Calculated properties

Task: estimate the r2SCAN result for an O atom (bonded to 1 In and 2 Zn; 3.33 Å from the defect) at an O vacancy with one H 2.0 Å away (charge -1; as H on metal; the missing O was bonded to 1 In and 3 Zn; the metals nearest to the vacant site are In at 1.6 Å, Zn at 1.9 Å, Zn at 2.1 Å, Zn at 2.6 Å and Zn at 3.3 Å) in non-crystalline In-Zn oxide of metal composition In:Zn = 1:1 (remark: not checked against measurements; a learned potential made the glass; it may ionize in a larger cell; metals trap two of the electrons, and in HSE06 such forms are almost never as stable as charge +1; without the cell's charged background, about 0.2 eV higher per unit of positive charge; with the core hole its sign may differ).
Answer: initial-state O 1s core-level binding energy shift relative to the O average in the defect-free film -0.69 eV and initial-state chemical shift of the O 1s XPS binding energy from the same atom's defect-free value -0.33 eV

Q: What does r2SCAN+rVV10 give for the band of the C-C stretch of CH3 bonded to C (mixed with the antisymmetric N-C stretch of CH2 bonded to C and N; the highest in wavenumber of 3 such; one mode per cell) at the reacting site after the step O-H* + SiMe3(NEt2) → O-SiMe2(NEt2)* + CH4 on α-cristobalite SiO2(101) surface with 4.9 single silanol groups per nm² (1.6 nm² supercell) (remark: not checked against measurements; the product may have lower forms)?
A: The out-of-plane IR intensity per cell is 0.5 km/mol.

Task: estimate the harmonic transition-state theory on rev-vdW-DF2 result for the reaction Sc(Me-amd)Cp2* → Sc(Me-amd)(Cp)* + (Cp)* on Al/Sc-terminated Al3Sc(111) precovered with 6.9 H per nm² (2.03 nm² cell, Me-amd: N,N'-dimethylacetamidinate) (remark: this method missed its lab check on clean surfaces' barriers; the search may have missed a lower arrangement of the layer; the barrier may be far too high, as the top wasn't joined to the reactant; no saddle, as the path falls straight to the products; may be too fast, as any rise to the separated fragments isn't counted).
Answer: decadic logarithm of the forward rate coefficient in s⁻¹ at 200 °C 4.2, decadic logarithm of the forward rate coefficient in s⁻¹ at 300 °C 5.4 and decadic logarithm of the forward rate coefficient in s⁻¹ at 400 °C 6.2

Task: estimate the ωB97X-D3(BJ) result for the gas-phase protolysis Pt(CH3)Cp(OH)2 + H2O → PtCp(OH)3 + CH4.
Answer: interatomic distance R(Pt-O) of the newly created bond in the first product 1.97 Å, BO_Mayer(Pt–O) of the new bond in product 1 0.83, charge on Pt in the first product from Hirshfeld population analysis 0.65 e, newly formed H–C bond distance in product 2 1.10 Å and H-C Mayer BO (bond formed, product 2) 1.00

Task: estimate the transition-state theory with Eckart tunneling on r2SCAN-D4//ωB97X-D3(BJ) result for the gas-phase protolysis SiH3N(CH3)2 + (CH3)3CNH2 → SiH2(N(CH3)2)(NHC(CH3)3) + H2 (remark: the same calculation in ωB97M-V missed its lab check on rates).
Answer: log10 rate constant (cm3 molecule-1 s-1, 100 °C, high-P limit) -32.5, log10 rate constant (cm3 molecule-1 s-1, 200 °C, high-P limit) -29.2, log10 rate constant (cm3 molecule-1 s-1, 300 °C, high-P limit) -27.0 and log10 rate constant (cm3 molecule-1 s-1, 400 °C, high-P limit) -25.4

Q: What does r2SCAN on HSE06 geometries give for the F_{i}-Ti_{Zr} associate in m-ZrO2 (charge -2, spin 1/2, about C1 symmetry, nucleus: F with 3 Zr at 2.21 to 2.38 Å and 5 O at 2.30 to 2.53 Å, part of the defect, 3.26 Å from the atom with the most spin)?
A: The atomic spin population (Voronoi partitioning) is 0.004 electrons.

Task: estimate the rev-vdW-DF2 result for N2H4(ad) → 2 NH2(ad) on Mo(110) (CO precoverage: 7.1 nm⁻²) (1.12 nm² surface supercell).
Answer: breaking N–N bond length in the transition state 1.91 Å, abs(ν_imag) at the TS, rigid slab 489 1/cm, transition-state net Bader charge of the adsorbate -0.14 e and ΔZPE‡ (forward) -0.14 eV

Task: estimate the r2SCAN on HSE06 geometries result for the Sc_{Hf}-C_{O} associate in ordered Hf0.5Zr0.5O2 [#7] (polar orthorhombic phase, Hf and Zr in alternate (001) planes, charge 0, spin 1/2, on the O site with 2 Hf and 1 Zr at a mean 2.11 Å, about C1 symmetry, nucleus: O with 2 Zr at 2.12 to 2.25 Å, 1 Sc at 2.14 Å and 1 Hf at 2.21 Å, 2.75 Å from the atom with the most spin) (remark: this charge is never the stable one; in a test radical the isotropic part was over 25% off the all-electron value).
Answer: ¹⁷O A_iso -16.5 MHz and axial component of the ¹⁷O hyperfine tensor, (A∥ − A_iso)/2 -5.11 MHz

Task: estimate the DD-r2SCAN + one-dimensional multiphonon theory with HSE06 coupling result for the Ru_{Zn} defect in wurtzite ZnO [#186] (N↑ − N↓ equivalent to 5 μB at q = +1 and 4 μB at q = 0) (remark: other routes probably dominate; depends on where the coupling is taken; such values missed their lab check badly, and real capture can be far faster).
Answer: direct multiphonon electron capture cross-section at 300 K, charge state +1 8.3e-16 cm²

Task: estimate the HSE06 result for the B_{N}-B_{N} associate in h-BN [#194] (at the measured lattice, charge -1, spin 1/2, about Cs symmetry, nucleus: N with 3 B at 1.46 to 1.51 Å, 2.74 Å from the atom with the most spin, mean of 2 alike).
Answer: ¹⁴N principal hyperfine coupling constant (smallest in magnitude) 0.00 MHz, ¹⁴N principal hyperfine coupling constant (middle by magnitude) 0.07 MHz, ¹⁴N HFC tensor principal value of greatest magnitude 1.72 MHz and core polarisation term of the ¹⁴N isotropic HFCC -0.32 MHz

Task: estimate the DD-r2SCAN result for the H_{i}-Hf_{Al} associate in alpha-Al2O3 [#167] (lowest-energy configuration for each charge state) (remark: the supercell may bias an open shell's anisotropy; not checked against measurements).
Answer: rate of change of the formation energy with equibiaxial tensile strain in (001), charge -1, Fermi level at the top of the valence band -625 meV/%, minimum ∂E_form/∂ε over orientations, uniaxial tension along [100] with lateral relaxation, charge state -1, Fermi level at Ev -242 meV/% and max ∂E_form/∂ε for [100] uniaxial stress, tension positive, maximum taken over orientations, charge state q = -1, εF = VBM -206 meV/%

Q: What does RPBE//rev-vdW-DF2 give for Si3H8(ads) → SiH3SiHSiH3(ads) + H(ads) on Si-terminated tetragonal MoSi2(112), (CH3)3CN-precovered at 2.4 nm⁻² (1.65 nm² surface supercell) (remark: the barrier may be too low, as DFT didn't follow the whole path; the reactant is unbound in this method, so this means little)?
A: The energy barrier for the surface reaction from the adsorbed initial state is 1.14 eV.